Simulation summary

crystal	symmetry	system	theory	remark	result
Si8CGe7	Cm	V_{Si}^{0} defect (site 5 of 6), vs. pure elements, 32 atoms/cell	r²SCAN	-	E_f 2.19 eV
HfTi2C (hafnium titanium carbide)	Cmmm	-	mBEEF	-	DOS within ~0.2 eV of EF 0.744 states/eV per atom; ⟨vF⟩ 3.031 10⁵ m/s
Ba2LaTaO6	C2/m	-	HSE06	-	calculated largest energy gap near the Fermi level 5.135 eV; calculated energy gap between occupied and unoccupied states 5.135 eV
intermetallic TaNb3Cr8	P-4m2	-	LAK	doubtful: it includes the strain energy of another functional's geometry	heat of formation 0.35 eV per atom
Ge3Si2	I-4m2	V_{Si}^{0} defect (site 1 of 2), periodic cell with 30 atoms	r²SCAN	-	average nearest-neighbor outward relaxation at the defect site -0.150 angstrom; max. displacement of host atoms 0.194 angstrom
intermetallic La2Ir3PtSn4	P-4m2	V_{Ir}^{0} defect (5-fold site), periodic cell with 30 atoms	HSE06	-	DOS within ~0.4 eV of EF 0.518 states/eV per atom
Ti4SnN2O	P-6m2	-	r²SCAN	-	heat of formation -1.73 eV per atom
intermetallic Ca6GaAl	I4/mmm	(100) face, 5.2 Å thin film	vdW-DF3-opt1	-	E_vac − EF 3.02 eV
GaAlBAs3	Imm2	(100) face, 9.4 Å thin film	MACE-MPA-0 (machine-learned potential)	-	surface energy per unit area 0.48 J/m²
EuAl2Ge2	P-3m1	neutral Al-on-Ge antisite, 30-atom cell	GGA-PBEsol	-	DOS within ~0.4 eV of EF 1.405 states/eV per atom; spin polarisation near the Fermi level 87.38 %; total magnetization of the cell 40.81 μB; largest atomic spin magnetic moment 6.710 μB
Cs2SrZn2Se4	C2/m	(010) surface, 4.2 Å film	r²SCAN	-	conduction band minimum below the vacuum level 2.09 eV
In4PAs2Sb	I-42m	(100) face, 9.2 Å thin film	MS-B86bl	doubtful: it includes the strain energy of another functional's geometry	surface energy per unit area 0.80 J/m²